Relaxed structures from a DFT study of interstitial O in amorphous InGaZnO4 of low density (5.53 g/cm³)

They can include metastable forms and reference structures, such as a clean host or a free molecule. Learned potentials proposed many of the starting structures, and made any amorphous part.

A periodic cell (Ga24In24O97Zn24), relaxed in r2SCAN:
169
Lattice="12.9385 0 0 0 12.9385 0 0 0 12.9385" pbc="T T T"
Zn 3.854 3.357 0.022
O 10.499 4.229 0.047
O 9.121 11.645 0.08
O 1.042 8.096 0.261
Ga 7.34 11.187 0.433
O 9.705 7.219 0.545
O 3.999 9.871 0.494
Ga 3.006 0.471 0.644
O 1.158 0.064 0.718
O 5.57 2.251 0.717
O 7.455 5.06 0.771
O 2.137 5.244 0.817
Ga 9.366 0.381 1.014
Zn 0.72 1.938 1.025
O 2.752 2.317 1.264
O 11.223 0.066 1.409
O 5.544 7.475 1.366
In 12.758 11.467 1.407
In 3.977 6.06 1.611
Zn 10.76 8.299 1.565
Zn 6.224 3.854 1.682
O 1.684 10.263 1.67
O 12.843 3.431 1.8
O 4.174 12.632 1.784
O 7.666 12.819 1.865
In 10.783 3.617 2.01
O 6.636 10.332 1.979
Ga 0.898 4.985 2.147
In 8.523 6.311 2.072
O 11.885 9.599 2.159
In 5.862 0.92 2.413
In 0.997 8.277 2.359
In 3.72 10.665 2.438
O 12.761 6.446 2.505
O 9.741 1.874 2.573
Ga 6.194 8.671 2.657
O 4.544 4.353 2.796
O 2.786 7.245 2.832
O 9.087 4.518 2.896
Ga 3.053 3.023 3.087
O 6.88 2.709 3.218
Zn 11.043 0.335 3.334
O 10.18 7.32 3.276
O 7.408 7.497 3.402
Zn 7.412 11.552 3.408
O 1.562 1.83 3.745
O 4.335 1.82 3.712
Ga 8.639 2.918 3.72
O 1.754 4.32 3.667
O 12.542 11.732 3.69
O 4.783 9.173 3.773
O 11.479 4.368 3.918
Ga 11.501 6.199 3.904
Ga 12.053 9.988 4.019
O 1.892 0.551 4.345
O 0.547 8.874 4.291
O 6.026 12.739 4.264
Zn 3.786 7.476 4.389
Zn 9.055 8.476 4.425
O 3.531 11.402 4.377
In 0.055 3.124 4.541
O 8.056 10.164 4.535
O 9.698 12.53 4.518
Ga 3.793 0.252 4.58
In 5.577 3.539 4.712
O 11.905 1.35 4.904
O 10.724 9.739 5.241
Zn 6.962 6.671 5.297
O 7.131 4.767 5.367
O 9.088 2.6 5.462
Zn 4.729 10.317 5.467
In 0.253 12.651 5.527
O 12.03 6.585 5.611
Ga 9.249 11.087 5.571
O 3.742 3.712 5.651
O 5.107 6.961 5.675
Zn 0.716 7.679 5.779
O 8.553 7.459 5.997
In 10.12 0.914 6.149
Zn 2.359 4.91 6.134
O 2.474 6.856 6.091
In 6.34 0.257 6.284
O 4.096 0.704 6.385
O 6.22 2.378 6.504
O 0.099 4.002 6.473
O 1.639 11.488 6.612
O 8.341 12.685 6.746
O 11.522 11.986 6.833
In 8.11 3.763 6.908
O 5.655 11.238 6.908
Ga 11.781 5.376 6.955
Ga 4.034 7.35 7.104
O 3.956 9.231 7.144
O 0.267 8.804 7.275
O 9.189 10.228 7.317
O 0.727 0.959 7.365
In 4.241 2.757 7.437
In 11.443 9.913 7.373
Ga 8.825 8.359 7.502
O 10.172 4.78 7.595
In 2.621 0.033 7.713
Zn 12.655 2.581 7.742
In 1.979 9.909 7.842
O 10.989 1.541 7.995
O 2.602 4.293 8.029
O 10.54 8.129 8.227
Zn 8.29 11.601 8.343
O 12.791 5.964 8.407
Ga 4.992 10.464 8.497
O 8.17 2.424 8.597
O 7.477 8.118 8.7
In 12.316 12.77 8.714
O 7.739 5.026 8.796
O 4.515 6.665 8.78
O 3.347 11.358 8.944
O 3.33 1.534 8.965
O 5.268 3.75 9.012
Ga 1.168 4.869 9.016
Zn 0.248 7.739 8.996
O 12.577 10.708 9.143
Zn 6.5 6.496 9.217
O 2.1 8.345 9.178
Ga 9.559 5.075 9.328
O 6.608 11.17 9.404
O 0.278 3.309 9.564
Ga 6.905 3.261 9.643
In 9.709 1.54 9.707
Zn 3.786 4.714 9.755
O 5.003 9.207 9.943
Ga 3.658 7.899 9.99
O 8.681 12.618 9.985
O 1.019 0.068 10.132
Ga 10.452 8.206 10.087
O 2.189 5.726 10.295
O 6.332 1.445 10.449
O 10.107 3.562 10.379
In 7.361 9.299 10.366
O 11.155 0.221 10.511
In 1.737 1.996 10.488
O 9.916 6.466 10.498
O 9.474 9.708 10.507
Zn 4.465 1.631 10.615
O 12.234 8.39 10.615
Ga 6.927 12.599 10.558
Zn 2.604 11.881 10.723
Ga 12.87 10.119 10.897
O 3.331 3.196 11.116
O 6.344 6.957 11.197
O 7.208 3.948 11.335
Zn 10.068 11.503 11.341
In 11.963 3.669 11.418
O 1.714 10.32 11.392
O 3.299 0.453 11.749
Zn 12.668 0.132 11.799
O 12.546 5.596 11.807
O 3.368 7.751 11.819
O 0.19 2.085 12.043
In 1.499 6.404 12.108
Ga 6.449 5.432 12.195
O 12.082 11.176 12.204
Zn 8.84 3.561 12.317
Zn 10.767 6.168 12.316
O 6.984 9.635 12.316
O 6.431 12.43 12.289
Zn 6.868 1.451 12.523
In 5.277 8.491 12.484
O 8.797 1.632 12.632
O 4.788 5.038 12.887
Ga 2.31 9.419 12.871

A periodic cell (Ga24In24O97Zn24), relaxed in HSE06:
169
Lattice="12.9385 0 0 0 12.9385 0 0 0 12.9385" pbc="T T T"
Zn 3.849 3.337 0.026
O 10.486 4.221 0.045
O 9.114 11.629 0.067
O 1.073 8.079 0.261
Ga 7.344 11.155 0.405
O 4.003 9.844 0.508
Ga 2.999 0.459 0.644
O 9.714 7.206 0.569
O 1.153 0.06 0.733
O 5.57 2.224 0.741
O 7.442 5.06 0.802
O 2.139 5.257 0.824
Ga 9.358 0.354 1.008
Zn 0.727 1.946 0.998
O 2.748 2.3 1.276
O 11.201 0.037 1.42
O 5.523 7.46 1.378
In 12.754 11.465 1.404
In 3.972 6.037 1.641
Zn 10.763 8.295 1.589
O 12.827 3.455 1.705
Zn 6.209 3.838 1.693
O 1.685 10.254 1.662
O 4.175 12.619 1.769
O 7.662 12.822 1.854
In 10.788 3.609 2.003
O 6.7 10.296 1.957
Ga 0.882 4.972 2.135
In 8.538 6.297 2.077
O 11.893 9.608 2.157
In 5.857 0.903 2.432
In 1.019 8.267 2.352
In 3.699 10.67 2.427
O 12.779 6.454 2.506
O 9.755 1.884 2.583
Ga 6.204 8.662 2.643
O 4.537 4.336 2.82
O 2.803 7.249 2.837
O 9.111 4.519 2.911
Ga 3.049 3.015 3.089
O 6.884 2.701 3.237
Zn 11.049 0.339 3.338
O 10.192 7.31 3.287
O 7.414 7.484 3.388
Zn 7.434 11.538 3.384
O 1.738 4.297 3.643
O 4.324 1.802 3.719
Ga 8.649 2.918 3.719
O 4.799 9.206 3.746
O 12.558 11.732 3.696
O 1.565 1.846 3.808
O 11.53 4.366 3.873
Ga 11.521 6.195 3.897
Ga 12.078 9.988 4.011
O 0.559 8.861 4.275
O 6.053 12.721 4.252
O 1.861 0.586 4.391
Zn 3.797 7.53 4.388
Zn 9.059 8.463 4.429
O 3.532 11.42 4.355
O 8.098 10.168 4.518
O 9.719 12.534 4.534
Ga 3.746 0.263 4.598
In 0.059 3.134 4.59
In 5.591 3.515 4.723
O 11.906 1.357 4.915
O 10.758 9.744 5.244
Zn 6.968 6.661 5.293
O 7.108 4.758 5.41
Zn 4.749 10.353 5.44
O 9.085 2.615 5.468
In 0.225 12.651 5.54
O 12.037 6.561 5.609
Ga 9.286 11.078 5.559
O 3.778 3.707 5.674
O 5.119 7.003 5.671
Zn 0.704 7.679 5.779
O 8.541 7.475 6.008
In 10.107 0.926 6.14
O 2.497 6.897 6.095
Zn 2.485 4.973 6.167
In 6.347 0.253 6.254
O 4.079 0.699 6.392
O 6.214 2.352 6.507
O 0.021 3.976 6.506
O 1.628 11.502 6.612
O 8.337 12.711 6.734
O 11.522 11.977 6.841
In 8.113 3.764 6.922
O 5.664 11.26 6.894
Ga 11.763 5.379 6.971
Ga 4.062 7.395 7.101
O 3.959 9.265 7.119
O 0.274 8.824 7.269
O 9.192 10.24 7.304
O 0.704 0.944 7.388
In 4.257 2.735 7.444
In 11.449 9.917 7.374
Ga 8.825 8.377 7.503
O 10.149 4.803 7.609
In 2.599 0.043 7.711
Zn 12.63 2.565 7.771
In 1.994 9.913 7.806
O 10.966 1.52 7.987
O 2.593 4.3 8.029
O 10.537 8.155 8.225
Zn 8.289 11.624 8.317
O 12.797 5.981 8.398
Ga 4.987 10.496 8.474
O 8.165 2.447 8.612
O 7.503 8.12 8.723
In 12.301 12.758 8.716
O 7.726 5.024 8.816
O 4.517 6.69 8.767
O 3.339 11.373 8.924
O 3.311 1.538 8.956
O 5.253 3.73 9.024
Ga 1.155 4.874 9.012
Zn 0.259 7.758 8.994
Zn 6.504 6.513 9.241
O 2.115 8.372 9.156
O 12.545 10.712 9.153
Ga 9.543 5.07 9.343
O 6.606 11.197 9.385
O 0.279 3.319 9.574
In 9.708 1.543 9.689
Ga 6.896 3.27 9.659
Zn 3.765 4.703 9.749
O 5.018 9.225 9.889
Ga 3.67 7.931 9.971
O 8.677 12.639 9.965
O 1.012 0.075 10.129
Ga 10.443 8.215 10.081
O 2.174 5.724 10.296
In 7.343 9.341 10.341
O 10.123 3.551 10.376
O 11.143 0.22 10.495
O 6.318 1.45 10.464
In 1.721 1.996 10.48
O 9.921 6.471 10.491
O 9.457 9.709 10.501
Ga 6.932 12.618 10.541
Zn 4.446 1.621 10.607
O 12.223 8.4 10.607
Zn 2.59 11.879 10.711
Ga 12.866 10.12 10.898
O 3.309 3.182 11.123
O 6.304 6.924 11.219
O 7.211 3.95 11.348
Zn 10.063 11.499 11.329
In 11.962 3.674 11.435
O 1.708 10.319 11.396
Zn 12.656 0.129 11.782
O 3.293 0.441 11.753
O 12.547 5.588 11.822
O 3.378 7.772 11.79
O 0.179 2.079 12.021
In 1.5 6.389 12.111
Ga 6.445 5.414 12.225
O 12.087 11.179 12.204
Zn 8.843 3.526 12.313
Zn 10.75 6.158 12.309
O 6.958 9.614 12.287
O 6.445 12.402 12.266
Zn 6.859 1.409 12.548
In 5.277 8.458 12.501
O 8.786 1.613 12.648
O 4.796 5.007 12.937
Ga 2.323 9.408 12.859

A periodic cell (Ga24In24O97Zn24, charge -1, net moment 1 μB), relaxed in r2SCAN:
169
Lattice="12.9385 0 0 0 12.9385 0 0 0 12.9385" pbc="T T T"
O 10.421 4.274 0.075
O 9.152 11.627 0.081
O 1.039 8.114 0.277
Ga 7.364 11.183 0.415
Ga 3.012 0.462 0.539
O 4.007 9.903 0.497
O 9.725 7.23 0.587
O 1.18 12.929 0.607
O 5.624 2.238 0.726
O 7.435 5.088 0.829
O 2.149 5.307 0.861
Ga 9.395 0.374 0.993
O 2.809 2.314 1.048
Zn 0.692 1.887 1.066
O 12.804 3.608 1.31
O 11.252 0.062 1.43
O 5.527 7.513 1.417
In 12.78 11.451 1.416
In 3.989 6.053 1.638
Zn 10.816 8.258 1.628
Zn 6.238 3.836 1.696
O 1.695 10.262 1.69
O 4.201 12.645 1.668
O 7.674 12.86 1.793
In 10.831 3.581 2.006
O 6.718 10.342 1.974
Ga 0.854 4.952 2.139
In 8.557 6.291 2.114
O 11.91 9.597 2.209
In 1.037 8.272 2.384
In 3.696 10.755 2.424
In 5.816 0.883 2.467
O 9.729 1.869 2.542
O 12.791 6.47 2.517
O 4.537 4.306 2.743
Ga 6.211 8.726 2.687
Ga 2.94 2.931 2.868
O 2.837 7.288 2.859
O 1.228 1.778 2.984
O 9.181 4.519 2.98
O 6.85 2.699 3.248
O 10.219 7.244 3.314
Zn 11.064 0.334 3.354
O 7.41 7.508 3.41
Zn 7.578 11.587 3.369
O 1.787 4.252 3.605
O 4.185 1.806 3.689
Ga 8.627 2.9 3.709
O 12.613 11.747 3.726
O 11.759 4.262 3.796
O 4.766 9.325 3.763
Ga 11.551 6.093 3.898
Ga 12.124 10 4.058
O 6.192 12.696 4.212
O 0.614 8.88 4.326
O 3.426 11.634 4.318
Zn 3.815 7.568 4.402
Zn 9.108 8.439 4.431
O 8.136 10.128 4.482
O 9.685 12.509 4.495
In 0.274 2.9 4.568
Ga 3.379 0.474 4.709
In 5.496 3.574 4.681
O 11.824 1.334 4.948
O 1.705 1.177 5.094
Zn 6.963 6.683 5.292
O 10.777 9.729 5.258
O 7.073 4.779 5.367
Zn 4.662 10.515 5.393
O 9.06 2.602 5.459
O 12.056 6.509 5.604
Ga 9.28 11.062 5.561
In 0.204 12.678 5.6
O 3.755 3.784 5.739
O 5.122 7.058 5.675
Zn 0.715 7.647 5.792
O 8.574 7.43 5.998
O 2.473 6.838 6.128
In 6.309 0.266 6.207
In 10.071 0.913 6.173
Zn 2.304 4.894 6.241
O 4.099 0.714 6.43
O 6.205 2.385 6.475
O 0.15 3.929 6.471
O 1.62 11.491 6.62
O 8.312 12.681 6.72
In 8.047 3.742 6.899
O 5.626 11.261 6.872
O 11.472 11.969 6.87
Ga 11.828 5.301 6.953
Ga 4.027 7.375 7.109
O 3.918 9.255 7.13
O 0.256 8.78 7.283
O 9.173 10.212 7.303
In 11.436 9.895 7.392
O 0.65 0.917 7.549
In 4.25 2.757 7.461
Ga 8.816 8.345 7.499
O 10.215 4.731 7.603
In 2.576 0.048 7.739
Zn 12.618 2.574 7.806
In 1.958 9.905 7.845
O 10.945 1.525 8.031
O 2.583 4.272 8.11
O 10.526 8.117 8.23
Zn 8.268 11.603 8.308
O 12.821 5.941 8.393
Ga 4.966 10.463 8.45
O 8.176 2.433 8.615
O 7.454 8.114 8.679
O 7.761 5.025 8.787
O 4.514 6.673 8.784
In 12.261 12.734 8.78
O 3.332 11.355 8.925
O 3.317 1.537 8.968
O 5.286 3.764 9.021
Zn 0.248 7.713 9.004
Ga 1.151 4.85 9.107
Zn 6.506 6.483 9.221
O 2.09 8.349 9.194
O 12.56 10.672 9.165
Ga 9.59 5.035 9.327
O 6.586 11.177 9.363
O 0.255 3.303 9.637
Ga 6.916 3.269 9.663
In 9.703 1.534 9.761
Zn 3.784 4.725 9.76
O 4.995 9.216 9.91
Ga 3.654 7.908 10.001
O 8.672 12.606 9.953
Ga 10.433 8.19 10.088
O 1.012 0.019 10.173
O 2.191 5.754 10.335
In 7.32 9.299 10.342
O 10.139 3.548 10.423
O 6.349 1.46 10.463
In 1.726 1.961 10.502
O 9.889 6.453 10.492
O 9.448 9.691 10.495
Ga 6.919 12.604 10.519
O 11.131 0.173 10.567
Zn 4.48 1.638 10.575
O 12.217 8.357 10.617
Zn 2.602 11.841 10.708
Ga 12.868 10.074 10.919
O 3.333 3.196 11.077
O 6.369 6.982 11.203
O 7.218 3.983 11.345
Zn 10.068 11.465 11.335
O 1.715 10.289 11.392
In 11.99 3.657 11.586
O 3.338 0.425 11.665
Zn 12.696 0.062 11.821
O 12.521 5.627 11.772
O 3.38 7.782 11.835
O 0.185 2.007 12.056
In 1.48 6.405 12.146
Ga 6.481 5.466 12.22
O 12.073 11.11 12.231
Zn 8.855 3.528 12.26
Zn 10.736 6.179 12.308
O 6.985 9.635 12.301
O 6.449 12.401 12.251
In 5.284 8.498 12.523
Zn 6.907 1.378 12.573
O 8.845 1.597 12.561
Zn 3.987 3.362 12.874
O 4.794 5.093 12.852
Ga 2.332 9.408 12.873

A periodic cell (Ga24In24O97Zn24, charge -1, net moment 1 μB), relaxed in HSE06:
169
Lattice="12.9385 0 0 0 12.9385 0 0 0 12.9385" pbc="T T T"
O 10.428 4.25 0.066
O 9.141 11.617 0.074
O 1.073 8.088 0.276
Ga 7.364 11.156 0.397
O 4.008 9.871 0.514
Ga 3.001 0.456 0.55
O 9.735 7.21 0.604
O 1.169 12.929 0.623
O 5.614 2.215 0.748
O 7.415 5.091 0.852
O 2.144 5.304 0.868
Ga 9.383 0.352 1.001
Zn 0.702 1.889 1.067
O 2.795 2.301 1.083
O 11.228 0.03 1.444
O 12.799 3.591 1.354
O 5.507 7.494 1.421
In 12.773 11.447 1.408
Zn 10.817 8.251 1.646
Zn 6.223 3.82 1.705
In 3.982 6.029 1.659
O 1.689 10.25 1.679
O 4.193 12.631 1.669
O 7.663 12.851 1.796
In 10.825 3.584 2.004
O 6.754 10.304 1.955
Ga 0.85 4.944 2.144
In 8.559 6.283 2.11
O 11.915 9.602 2.204
In 1.054 8.26 2.374
In 3.672 10.751 2.417
In 5.807 0.873 2.475
O 12.802 6.471 2.523
O 9.743 1.877 2.557
Ga 6.205 8.709 2.671
O 4.53 4.296 2.77
Ga 2.943 2.931 2.902
O 2.844 7.278 2.858
O 9.177 4.516 2.968
O 1.254 1.785 3.059
O 6.853 2.691 3.263
O 10.22 7.237 3.32
Zn 11.072 0.335 3.362
O 7.409 7.496 3.395
Zn 7.555 11.563 3.356
O 1.78 4.255 3.615
O 4.189 1.793 3.7
Ga 8.633 2.901 3.709
O 4.771 9.334 3.74
O 12.624 11.747 3.732
O 11.745 4.273 3.793
Ga 11.56 6.1 3.9
Ga 12.151 9.999 4.047
O 6.188 12.687 4.208
O 0.627 8.869 4.306
O 3.427 11.63 4.307
Zn 3.81 7.597 4.403
Zn 9.095 8.422 4.428
O 8.18 10.134 4.462
O 9.709 12.517 4.523
In 0.247 2.925 4.578
Ga 3.376 0.463 4.712
In 5.51 3.556 4.692
O 11.829 1.342 4.957
O 1.697 1.16 5.073
Zn 6.962 6.675 5.293
O 10.815 9.732 5.259
O 7.056 4.772 5.399
Zn 4.665 10.524 5.381
O 9.055 2.619 5.463
Ga 9.335 11.043 5.537
O 12.062 6.503 5.604
In 0.194 12.681 5.603
O 3.777 3.768 5.746
O 5.127 7.082 5.67
Zn 0.709 7.655 5.792
O 8.553 7.456 6.01
O 2.489 6.864 6.125
In 6.311 0.267 6.192
In 10.061 0.928 6.163
Zn 2.372 4.926 6.237
O 4.089 0.709 6.432
O 6.198 2.37 6.478
O 0.114 3.921 6.475
O 1.615 11.503 6.623
O 8.3 12.738 6.725
In 8.035 3.733 6.908
O 5.631 11.274 6.861
O 11.486 11.964 6.875
Ga 11.825 5.306 6.959
Ga 4.044 7.4 7.104
O 3.92 9.276 7.106
O 0.268 8.803 7.279
O 9.177 10.237 7.282
In 11.451 9.906 7.394
In 4.258 2.744 7.463
Ga 8.818 8.375 7.498
O 0.646 0.908 7.552
O 10.213 4.75 7.614
In 2.568 0.055 7.735
Zn 12.616 2.565 7.804
In 1.977 9.91 7.818
O 10.94 1.517 8.011
O 2.583 4.286 8.1
O 10.524 8.155 8.227
Zn 8.266 11.634 8.28
O 12.835 5.957 8.381
Ga 4.966 10.492 8.434
O 8.169 2.452 8.626
O 7.487 8.123 8.707
O 7.753 5.025 8.794
O 4.519 6.694 8.772
In 12.262 12.732 8.776
O 3.328 11.368 8.912
O 3.302 1.543 8.959
O 5.276 3.745 9.028
Zn 0.262 7.732 9.002
Ga 1.15 4.858 9.093
Zn 6.517 6.503 9.242
O 2.108 8.371 9.175
O 12.539 10.684 9.174
Ga 9.578 5.035 9.328
O 6.591 11.205 9.351
O 0.263 3.312 9.625
In 9.71 1.537 9.721
Ga 6.907 3.273 9.678
Zn 3.771 4.713 9.756
O 5.014 9.233 9.862
O 8.676 12.628 9.938
Ga 3.671 7.936 9.981
Ga 10.427 8.201 10.082
O 1.01 0.033 10.173
O 2.181 5.747 10.338
In 7.312 9.346 10.324
O 10.142 3.538 10.412
O 11.13 0.188 10.544
O 6.336 1.463 10.474
In 1.714 1.969 10.496
O 9.904 6.457 10.48
O 9.439 9.695 10.497
Ga 6.932 12.624 10.509
Zn 4.461 1.624 10.569
O 12.211 8.373 10.607
Zn 2.592 11.845 10.701
Ga 12.866 10.084 10.916
O 3.317 3.182 11.084
O 6.333 6.95 11.222
Zn 10.068 11.474 11.33
O 7.225 3.985 11.354
O 1.709 10.293 11.399
In 11.986 3.657 11.566
O 3.333 0.417 11.68
Zn 12.689 0.079 11.812
O 12.527 5.61 11.789
O 3.394 7.8 11.805
O 0.182 2.026 12.04
In 1.482 6.382 12.148
Ga 6.469 5.445 12.242
O 12.075 11.123 12.225
O 6.462 12.378 12.233
Zn 8.865 3.493 12.251
Zn 10.724 6.161 12.3
O 6.961 9.617 12.278
In 5.285 8.468 12.533
Zn 6.893 1.345 12.596
O 8.826 1.583 12.598
Zn 3.956 3.345 12.887
O 4.794 5.06 12.894
Ga 2.343 9.395 12.859

A periodic cell (Ga24In24O97Zn24, charge -1, net moment 1 μB), relaxed in HSE06:
169
Lattice="12.9385 0 0 0 12.9385 0 0 0 12.9385" pbc="T T T"
O 9.206 11.671 0.042
O 10.456 4.241 0.094
O 1.062 8.072 0.294
Ga 7.441 11.196 0.379
O 3.941 9.959 0.453
Ga 3.035 0.445 0.576
O 9.739 7.199 0.593
O 5.637 2.257 0.837
O 1.226 0.047 0.89
Ga 9.409 0.407 0.932
O 7.396 5.177 0.89
O 2.187 5.327 0.932
Zn 0.726 1.89 0.961
O 2.789 2.304 1.162
O 5.535 7.635 1.322
O 11.243 0.123 1.403
O 12.791 3.463 1.44
In 12.749 11.472 1.398
Zn 10.78 8.298 1.591
Zn 6.293 3.859 1.747
In 4.037 6.16 1.654
O 1.649 10.249 1.671
O 4.273 12.639 1.65
O 7.686 0.012 1.754
In 10.796 3.55 2.022
O 7.146 10.351 2.043
Ga 0.857 4.862 2.113
In 8.58 6.32 2.136
O 11.87 9.623 2.163
In 1.074 8.226 2.377
In 3.619 10.796 2.391
In 5.839 0.876 2.541
O 9.701 1.895 2.632
O 12.869 6.388 2.579
Ga 6.307 8.801 2.577
Ga 3.22 3.102 2.825
O 4.587 4.413 2.801
O 2.913 7.382 2.896
O 9.181 4.542 2.997
Zn 10.937 0.308 3.316
O 6.837 2.738 3.328
O 10.263 7.243 3.314
O 7.445 7.566 3.393
Zn 7.773 11.722 3.377
O 1.704 3.91 3.495
O 4.894 9.502 3.609
O 4.198 1.81 3.691
O 12.503 11.736 3.687
Ga 8.612 2.954 3.775
O 11.735 4.226 3.824
Ga 11.571 6.065 3.905
Ga 12.093 9.97 4.004
O 0.558 8.836 4.28
O 3.393 11.711 4.268
O 9.5 12.303 4.26
O 6.277 12.682 4.256
Zn 3.877 7.952 4.419
Zn 9.177 8.403 4.481
O 1.473 1.177 4.582
In 0.186 2.88 4.648
Ga 3.216 0.55 4.666
O 8.114 10.141 4.669
In 5.517 3.579 4.794
O 11.679 1.318 4.9
O 10.753 9.691 5.217
Zn 6.895 6.685 5.28
O 7.089 4.769 5.428
Zn 4.613 10.608 5.38
O 9.006 2.622 5.528
In 0.134 12.705 5.496
O 12.013 6.489 5.618
O 5.026 6.876 5.55
Ga 9.424 11.117 5.69
O 3.723 3.694 5.753
Zn 0.703 7.604 5.759
O 8.453 7.526 6.012
In 10.02 0.973 6.217
O 2.29 6.633 6.248
In 6.228 0.206 6.271
Zn 2.251 4.752 6.314
O 3.604 9.037 6.274
O 3.91 0.731 6.381
O 6.15 2.307 6.522
O 0.137 3.914 6.5
O 1.483 11.545 6.53
O 11.27 11.969 6.702
O 8.363 12.641 6.681
In 7.989 3.751 6.993
Ga 11.839 5.331 7.006
Ga 3.907 7.26 6.968
O 5.528 11.257 6.957
O 0.26 8.839 7.213
O 9.239 10.169 7.348
O 0.534 0.912 7.405
In 11.434 9.862 7.389
In 4.223 2.713 7.512
In 2.096 9.848 7.469
Ga 8.828 8.317 7.557
In 2.466 0.026 7.739
O 10.267 4.707 7.658
Zn 12.588 2.585 7.872
O 10.897 1.535 8.051
O 2.593 4.209 8.177
O 10.563 8.056 8.201
Zn 8.347 11.601 8.337
O 12.861 5.956 8.422
O 8.101 2.485 8.683
O 7.791 5.085 8.728
O 4.572 6.862 8.666
In 12.173 12.755 8.702
O 7.605 8.004 8.825
Ga 5.104 10.953 8.815
O 3.13 11.227 8.766
O 3.141 1.566 8.927
Zn 0.399 7.756 8.914
O 2.241 8.327 8.882
O 5.301 3.832 8.991
Ga 1.17 4.848 9.13
Zn 6.466 6.472 9.181
O 12.267 10.734 9.171
Ga 9.567 5.05 9.343
O 6.955 10.863 9.428
O 5.262 12.726 9.41
O 0.258 3.303 9.654
In 9.631 1.576 9.782
Ga 6.845 3.269 9.804
Zn 3.765 4.577 9.869
Ga 3.7 8.052 9.902
O 8.595 12.72 9.94
O 4.896 9.448 10.043
O 0.94 0.022 10.073
Ga 10.563 8.132 10.057
O 10.138 3.551 10.429
O 2.222 5.686 10.374
Ga 6.795 12.631 10.427
O 11.064 0.188 10.507
Zn 4.494 1.308 10.451
In 1.744 1.93 10.523
O 9.998 6.427 10.512
O 12.35 8.352 10.535
In 7.529 9.171 10.482
O 9.615 9.609 10.599
Zn 2.536 11.794 10.594
O 6.393 1.703 10.765
Ga 12.816 10.115 10.86
O 3.397 3.056 11.124
O 6.309 7.066 11.2
Zn 10.018 11.503 11.249
O 7.323 4.256 11.31
O 1.663 10.255 11.321
In 11.974 3.645 11.535
Zn 12.602 0.085 11.717
O 3.178 0.365 11.687
O 3.323 7.833 11.733
O 12.589 5.56 11.888
O 0.16 1.977 12.005
In 1.546 6.383 12.162
O 12.133 11.17 12.226
O 6.507 12.375 12.223
Zn 8.843 3.578 12.257
Ga 6.462 5.59 12.274
Zn 10.778 6.138 12.341
In 5.215 8.632 12.399
O 7.032 9.596 12.389
Zn 6.911 1.328 12.649
O 8.865 1.675 12.605
Ga 2.283 9.413 12.824
Zn 4.099 3.279 12.869
O 4.798 5.097 12.909
